Calculated properties

- rhombohedral MgPdF6(01-12) grown on cubic RbI(110): r²SCAN+rVV10 with HSE06 band edges valence band step from the substrate to the film -3.43 eV, conduction band step from the substrate to the film -3.80 eV
- Im-3m W(111) on R-3 Te4O9(0001): r²SCAN+rVV10 closest atomic contact across the interface 1.74 Å, potential step due to the interface dipole -0.873 eV
- rhombohedral Bi2Te2S(0001) grown on hexagonal BN(0001): r²SCAN+rVV10 with HSE06 band edges valence band step from the substrate to the film 1.44 eV, conduction band step from the substrate to the film -3.84 eV
- Ca2SrO3 (No. 71): HSE06 calculated E_gap 5.06 eV
- cubic FeNi3(110)/hexagonal AlN(11-20): r²SCAN+rVV10 closest atomic contact across the interface 1.97 Å, potential step due to the interface dipole 0.0433 eV
- WSeTe/BiI3 vdW heterojunction: r²SCAN+rVV10 (remark: unreliable, as it has next to no gap) interlayer binding energy per unit area 12.4 meV/Å^2, interlayer distance 3.87 Å, interface dipole barrier -0.0171 eV
- rhombohedral NaRhO2(0001)/trigonal ZrS2(0001): r²SCAN+rVV10 work of separation W_sep 0.921 J/m2, closest atomic contact across the interface 2.81 Å, potential step due to the interface dipole -3.74 eV
- I-42d AgInSe2(110) on Pnma LaYO3(100): r²SCAN+rVV10 with HSE06 band edges valence band step from the substrate to the film 1.65 eV, conduction band step from the substrate to the film -3.82 eV
- tetragonal TiAl(110)/tetragonal Bi2O2Se(103): r²SCAN+rVV10 (remark: this method failed a lab check: work of separation) work of separation W_sep 2.20 J/m2
- cubic Al(100)/tetragonal BiOBr(001): r²SCAN+rVV10 closest atomic contact across the interface 3.38 Å, potential step due to the interface dipole -0.482 eV
- InOBr on BiITe: HSE06 with r²SCAN's spin-orbit shift calculated band gap Eg of the bottom layer 1.17 eV, calculated band gap Eg of the top layer 3.65 eV
- orthorhombic MoP2(111)/rhombohedral GeTe(11-20): r²SCAN+rVV10 closest atomic contact across the interface 2.38 Å, potential step due to the interface dipole 0.366 eV